tetragonal Mg₄MnO₅ [I4/mmm, #139] (temperature: 300, grain: 20) was studied in Boltzmann equation in PET-OMat, on a structure that the potential relaxed and DFT didn't, where its mean lattice thermal conductivity in grains of 20 nm at 300 K by the Boltzmann equation in a learned potential equals 7.04 W/(m K).